First-principles data

BEEF-vdW on rescaled rev-vdW-DF2 geometries predicts that Sb in place of one Mo atom 2.4 Å below the Si-terminated Mo3Si(110) surface (remark: the same calculation in rev-vdW-DF2 missed its lab check on pure metals; metastable, as a structure with a displaced host atom lies over 1 eV lower) has an E$_{subst}$ for Sb replacing Mo, with μ(Sb) = E(SbH$_3$, gas) − (3/2)E(H$_2$, gas) and μ(Mo) = E(solid Mo) per atom of 1.79 eV and a solute segregation energy (zero at the corresponding site 4.1 Å deep, negative where this site is more stable) of 0.13 eV. BEEF-vdW on rescaled rev-vdW-DF2 geometries gives stepped Mo(321) with one Mo atom at a depth of 0.7 Å replaced by In (remark: the same calculation in rev-vdW-DF2 missed its lab check on pure metals; run without spin, though it may be magnetic) an E$_{subst}$ for In replacing Mo, with μ(In) = E(InH$_3$, gas) − (3/2)E(H$_2$, gas) and μ(Mo) = E(solid Mo) per atom of -2.94 eV and a solute segregation energy (zero at the corresponding site 4.0 Å deep, negative where this site is more stable) of -2.02 eV. rev-vdW-DF2 predicts that a single Ge-for-Sc substitution 4.9 Å under the mixed Al–Sc termination of Al$_3$Sc(111) (remark: this method missed its lab check on pure metals) has a Ge-for-Sc substitution energy vs. solid germanium and scandium of 2.97 eV. r²SCAN+rVV10 on rescaled rev-vdW-DF2 geometries gives Pd substituting for one Ru atom at a depth of 2.1 Å in Ru(0001) (remark: the same calculation in rev-vdW-DF2 missed its lab check on pure metals) a Pd-for-Ru substitution energy vs. solid palladium and ruthenium of 0.83 eV and a solute segregation energy (zero at the corresponding site 4.2 Å deep, negative where this site is more stable) of 0.35 eV. BEEF-vdW on rescaled rev-vdW-DF2 geometries predicts that Ag in place of one Al atom 4.3 Å below the Al/Rh-terminated RhAl(110) surface (remark: the same calculation in rev-vdW-DF2 missed its lab check on pure metals) has an Ag-for-Al substitution energy vs. solid silver and aluminum of 2.76 eV. RPBE on rescaled rev-vdW-DF2 geometries gives a single N_Si defect 0.4 Å beneath the Si-terminated TaSi$_2$(10-12) surface (off-site relaxation of N) (remark: the same calculation in rev-vdW-DF2 missed its lab check on pure metals) an E$_{subst}$ for N replacing Si, with μ(N) = E(NH$_3$, gas) − (3/2)E(H$_2$, gas) and μ(Si) = E(solid Si) per atom of 1.21 eV and a solute segregation energy (zero at the corresponding site 4.2 Å deep, negative where this site is more stable) of -2.16 eV. BEEF-vdW on rescaled rev-vdW-DF2 geometries predicts that Ag substituting for one Rh atom at a depth of 1.2 Å in Rh(110) (remark: the same calculation in rev-vdW-DF2 missed its lab check on pure metals) has an Ag-for-Rh substitution energy vs. solid silver and rhodium of 0.81 eV and a solute segregation energy (zero at the corresponding site 5.2 Å deep, negative where this site is more stable) of -0.28 eV. rev-vdW-DF2 predicts that F in place of one Si atom 4.5 Å below the Mo/Si-terminated tetragonal MoSi2(110) surface (remark: this method missed its lab check on pure metals) has an incorporation energy of F in place of Si (F supplied by gaseous HF minus ½ H$_2$, displaced atom going to crystalline Si) of 3.29 eV. r²SCAN+rVV10 on rescaled rev-vdW-DF2 geometries predicts that a stepped Ir(211) slab with one Sb-for-Ir substitution in its topmost atomic plane (remark: the same calculation in rev-vdW-DF2 missed its lab check on pure metals) has an E$_{subst}$ for Sb replacing Ir, with μ(Sb) = E(SbH$_3$, gas) − (3/2)E(H$_2$, gas) and μ(Ir) = E(solid Ir) per atom of -3.93 eV and a solute segregation energy (zero at the corresponding site 4.6 Å deep, negative where this site is more stable) of -3.87 eV. rev-vdW-DF2 gives a single Hf-for-Ir substitution 4.4 Å under the mixed Al–Ir termination of IrAl(110) (remark: this method missed its lab check on pure metals) a Hf-for-Ir substitution energy vs. solid hafnium and iridium of 1.98 eV. rev-vdW-DF2 gives the Al$_3$Ti(110) slab with one Cl atom substituted at the Ti site 1.3 Å below its Al-terminated surface (off-site relaxation of Cl) (remark: this method missed its lab check on pure metals; metastable, as the impurity lies lower away from the site) an incorporation energy of Cl in place of Ti (Cl supplied by gaseous HCl minus ½ H$_2$, displaced atom going to crystalline Ti) of 1.38 eV and a solute segregation energy (zero at the corresponding site 4.0 Å deep, negative where this site is more stable) of -1.43 eV. rev-vdW-DF2 predicts that the NiSi$_2$(111) slab with one Al atom substituted at the Ni site 0.7 Å below its Si-terminated surface (remark: this method missed its lab check on pure metals) has an Al_Ni defect formation energy (μ_Al from solid Al, μ_Ni from ferromagnetic bulk Ni) of 1.82 eV.